Simulation summary

## Sn<sub>4</sub>AuAg (space group P4/mmm)
HSE06 hybrid DFT results
density of states within about 0.2 eV of the Fermi level: 0.420 states/eV per atom

## Cu<sub>2</sub>SiS<sub>3</sub> (space group Cmc2<sub>1</sub>), -1% [100] uniaxial strain
SG4 results
volume: 16.9 Å³ per atom

## In<sub>2</sub>Ga<sub>3</sub>P<sub>2</sub>Bi<sub>3</sub> (space group R3m)
PET-OMAD-S (machine-learned potential) results
remark: without LO-TO splitting
top optical phonon: 321 cm⁻¹

## Sn2SSe (space group I41/amd)
WC results
energy of formation: -0.45 eV per atom

## ordered Sn<sub>0.25</sub>Si<sub>0.125</sub>Ge<sub>0.625</sub> (space group Cm), under biaxial strain of +1% in the (001) plane
PET-MAD-S 1.6 (machine-learned potential) results
remark: without LO-TO splitting
top optical phonon: 367 cm⁻¹

## TaW<sub>3</sub> (space group Pm-3n)
r2SCAN meta-GGA results
density of states within about 0.2 eV of the Fermi level: 0.713 states/eV per atom
shear modulus (Hill average): 105.5 GPa
Young's modulus (Hill average): 281.3 GPa
elastic constant C11: 554.7 GPa
elastic constant C12: 143.3 GPa
elastic constant C44: 65.18 GPa

## Hf<sub>3</sub>S<sub>5</sub>Se (space group R3)
r²SCAN+D3(BJ)-ATM+SOC results
energy of formation: -1.83 eV per atom

## HfMnPdRh (space group F-43m)
OFR2 results
net moment: 1.10 μB per atom

## Ga<sub>2</sub>CdNb (space group P4/mmm), same cell size and shape as HfCdGa<sub>2</sub>
DFT-LDA results
density of states within about 0.2 eV of the Fermi level: 0.663 states/eV per atom
mean Fermi velocity: 4.263 10⁵ m/s

## La<sub>4</sub>Se<sub>3</sub>O<sub>4</sub> (space group Amm2), under biaxial strain of -0.8% in the (010) plane
r2SCAN meta-GGA results
remark: without LO-TO splitting
top optical phonon: 479 cm⁻¹

## K2ZrCl2I4 (space group C2/m)
PBE0 results
calculated band gap: 3.45 eV

## Y2Cu2Zn (space group Immm)
DFT (PBEsol) results
volume: 18.9 Å³ per atom